DFT results

compound, system, functional, remark, supercell magnetic moment per dopant atom [μ_B], spin magnetic moment at the Mo site [μ_B], magnetic moment on the neighbours of Mo [μ_B]
Zn2SnO4 (P4122) with 12.5% Mo substitution for Zn (3.1×10²¹ cm⁻³), "charge-neutral periodic doping, site bonded to 6 oxygen atoms, cell fixed to the undoped r2SCAN lattice, no spin-orbit interaction", TASK on r2SCAN geometries, not checked against measurements, 3.01, 2.62, 0.01